First-principles data

crystal & space group & system & functional & net spin moment [μB/atom] \\
\hline
YMn2Sb2 & #164 & - & r2SCAN & 0.0 \\
monoclinic Sr$_{3}$FeGe$_{2}$O$_{8}$ & C2/c & - & PBE+U & 0.3 \\
trigonal Fe$_{3}$Co$_{4}$Ni$_{2}$Si$_{3}$ & P$\bar{3}$m1 & - & optB88-vdW & 1.1 \\
triclinic Ca$_{2}$ZrVO$_{6}$ & P$\bar{1}$ & - & PBE+U & 0.0 \\
tetragonal BaFe$_{2}$PbO$_{6}$ & P4/mmm & under biaxial strain of -2.4% in the (001) plane & HSE03 & 0.8 \\
Sr3Co2O5 & Immm & - & PBE+U & 0.0 \\
orthorhombic NiFe$_{7}$B$_{4}$ & Cmm2 & - & revPBE & 1.0 \\
RuRhCo2 & Cm & -2% biaxial strain in the (010) plane & PBEsol & 0.7 \\
Tl2MnC2O6 & #148 & - & r2SCAN & 0.0 \\
LiBaTiH6 & F-43m & - & HSE06 & 0.1 \\
orthorhombic MnNiGe & - & uniaxially strained by +2.4% along [010] & PBE & 1.0 \\
orthorhombic MgCr$_{2}$O$_{4}$ (magnesium chromite) & Cmc2$_{1}$ & - & PBE & 0.0 \\
NbReS2Se2 & P3m1 & - & PBE & 0.0 \\
AgMnF4 & Pbcn & - & PBE+U & 0.7 \\
VAsCl & - & sheet & PBEsol & 0.3 \\
rhombohedral BaNi$_{2}$P$_{2}$O$_{8}$ & R$\bar{3}$ & under biaxial strain of +0.5% in the (10$\bar{1}$0) plane & vdW-DF-cx & 0.0 \\